{"compound": "CaMn₂O₄", "space_group": "Fddd", "method": "DFT-r2SCAN", "calculated Eg (direct) [eV]": 1.92}